First-principles data

r2SCAN gives rhombohedral hafnium nitride Hf3N (R-3c, No. 167) an avg. Im ε_inter for λ from 800 to 2500 nm of 24.
r2SCAN predicts that tetragonal Au-Ag-Ga compound Au2AgGa (P4/mmm, No. 123) has an avg. Im ε_inter for λ from 800 to 2500 nm of 26.
r2SCAN gives orthorhombic Zr3GeP (Cmcm, No. 63) an avg. Im ε_inter for λ from 800 to 2500 nm of 34.
r2SCAN predicts that monoclinic palladium copper antimonide Pd6Cu2Sb (C2/m, No. 12) has an avg. Im ε_inter for λ from 800 to 2500 nm of 47.
r2SCAN predicts that tetragonal Sc-Ni-Au compound Sc2NiAu3 (P4mm, No. 99) has an avg. Im ε_inter for λ from 800 to 2500 nm of 15.
r2SCAN predicts that Hf5AlSn2 (I4/mcm) has an avg. Im ε_inter for λ from 800 to 2500 nm of 37.
r2SCAN predicts that Zr5GaSi3 (P63/mcm) has an avg. Im ε_inter for λ from 800 to 2500 nm of 28.
r2SCAN gives orthorhombic ordered Ta1.5Nb0.5Ru (Cmmm, No. 65) an avg. Im ε_inter for λ from 800 to 2500 nm of 46.
r2SCAN gives orthorhombic Pt-Ti-In compound Pt2TiIn (Pmmn, No. 59) an avg. Im ε_inter for λ from 800 to 2500 nm of 33.
r2SCAN+rVV10 gives tetragonal Ag2CuSbTe4 (I-42m, No. 121) an avg. Im ε_inter for λ from 800 to 2500 nm of 9.6.
r2SCAN predicts that orthorhombic Zr-Ta-Co compound ZrTaCo2 (Amm2, No. 38) has an avg. Im ε_inter for λ from 800 to 2500 nm of 40.
r2SCAN gives orthorhombic Ti-Zn-Ga compound Ti2Zn3Ga3 (Pmmm, No. 47) an avg. Im ε_inter for λ from 800 to 2500 nm of 14.